Calculated properties

Within DFT-HSE06, CaMgTe2 (space group R-3m) is found to have a calculated Eg of 2.39 eV.

Within DFT-HSE06, Li₄P₂Se₆ (space group P-31m, no. 162) is found to have a calculated Eg of 2.40 eV.

spinel sodium wolframate was studied in DFT-HSE06, where its calculated Eg equals 6.76 eV.

AlCl₅Cs₂CuF (space group P2₁/m, no. 11) was studied in DFT-HSE06, where its calculated Eg equals 4.88 eV.

Within DFT-HSE06, Ba2ScInTe5 (space group Cmc21) is found to have a calculated Eg of 1.50 eV.

Within DFT-HSE06, Ba₂₁F₁₂OS₈Se₆ (space group Cm, no. 8) is found to have a calculated Eg of 3.06 eV.

Within DFT-HSE06, InNiTa (space group F-43m, no. 216) is found to have a calculated Eg of 0.36 eV.

Within DD-r2SCANH with spin-orbit coupling, Zn3IO5F3 (space group Cmmm) is found to have a calculated Eg of 3.92 eV.

Within DFT-HSE06, Mg₅O₁₇Si₃WZn₃ (space group P1, no. 1) is found to have a calculated Eg of 4.76 eV.

CdK₂PbSe₄ (space group I-42m, no. 121) was studied in DFT-HSE06, where its calculated Eg equals 1.69 eV.

Within DFT-HSE06, AcIrO₃ (space group Pnma, no. 62) is found to have a calculated Eg of 2.36 eV.

CaNb₃O₆ (space group Immm, no. 71) was studied in DFT-HSE06, where its calculated Eg equals 0.47 eV.

Hf₄O₁₂ScTa (space group Cmm2, no. 35) was studied in DFT-HSE06, where its calculated Eg equals 5.27 eV.

Within DFT-r2SCAN, AlO₃Pm (space group I4/mcm, no. 140) (remark: 4f levels left out) is found to have a calculated Eg of 3.83 eV.

In the lab, Al2S3 (α, P61) shows a band gap of 4.1 eV (300 K). Within HSE06+D3, Al2S3 (space group Cc) is found to have a calculated Eg of 3.88 eV.

Within DFT-r2SCAN, La3Co4Si2B2Br (space group I-4m2) is found to have a calculated Eg of 0.00 eV.